Formula  Case  Functional  Remark  avg. bond length (cation layer no. 1 from the +P surface) [Å]  avg. bond length (cation layer no. 2 from the +P surface) [Å]  avg. bond length (cation layer no. 3 from the +P surface) [Å]  avg. bond length (cation layer no. 4 from the +P surface) [Å]  avg. bond length (cation layer no. 5 from the +P surface) [Å]  avg. bond length (cation layer no. 6 from the +P surface) [Å]
polar o-phase (Pca21) Hf₀.₅Zr₀.₅O₂ (011) film with 6 layers of metal ions and vacuum on both sides  polarization along the c axis, alternating Hf/Zr layers, per 37 Å² surface cell: 3 adsorbed H₂O per side, 1 H⁺ moved from the positive to the negative side  r2SCAN+rVV10  not checked against measurements  2.117  2.149  2.138  2.140  2.140  2.118
polar o-phase (Pca21) ZrO₂ (011) film with 8 layers of metal ions and vacuum on both sides  polar c axis, bare surfaces, positive and negative faces defined by the polarization before relaxation  r2SCAN+rVV10  not checked against measurements; the film left that phase as it relaxed, and what it became depends on the search  2.117  2.144  2.125  2.132  2.132  2.125
a free-standing (101) film of 8 cation layers cut from polar orthorhombic (Pca21) HfO2  polar axis c, in-plane lattice relaxed, with areas as cut, with 1 × (OH⁻ added on the positive face and H⁺ added on the negative face) per 36 Å² cell  r2SCAN+rVV10  not checked against measurements  2.061  2.155  2.136  2.126  2.126  2.124